compound & symmetry & theory & remark & formation energy per atom [eV per atom] \\
\hline
Cu$_6$AlRh & P4/mmm & LDA & doubtful: it includes the strain energy of another functional's geometry & -0.1 \\
AgAu$_2$ & I4/mmm & PBEsol & - & 0.0 \\
LiBa2NbO6 & Fm-3m & HSE06 & doubtful: it includes the strain energy of another functional's geometry & -2.2 \\
HfCuGe & P63/mmc & PET-OMat-S (machine-learned potential) & - & -0.4 \\
Au$_2$Pd$_3$Ba & P6/mmm & r²SCAN & - & -0.5 \\
ZnCu$_3$Y$_2$ & R$\bar{3}$m & r²SCAN & - & -0.2 \\
LaBiO4 & C2/c & LDA & doubtful: it includes the strain energy of another functional's geometry & -2.3 \\
MnNi2 & Fd-3m & LDA & not the ground state & 0.2 \\
AuIn$_2$LaO$_6$ & P$\bar{1}$ & r²SCAN & - & -1.8 \\
AlGa$_2$Y$_2$As$_5$ & R3m & r²SCAN & - & -0.7 \\
InCu$_2$Ca & Fm$\bar{3}$m & r²SCAN & - & -0.1 \\
wolframite-type gallium orthotantalate & - & PBEsol & - & -2.5 \\